At the r²SCAN+rVV10 level, Zn4CrON4 (space group #82) shows a formation energy from the elements of -0.58 eV per atom.

According to the study of doping limits (r²SCAN, against HSE06's band edges), Nb2O3(CO3)2 (space group #12) has an upper limit of the Fermi level under n-type doping, measured down from the CBM of -0.19 eV.

According to r²SCAN+rVV10, Ba3ZnGa (space group #63) has a rigidity modulus of 12 GPa and a Young's modulus of elasticity of 29 GPa.

At the r2SCAN level, Co15CuB16 (space group Pm) shows a formation energy from the elements of -0.25 eV per atom.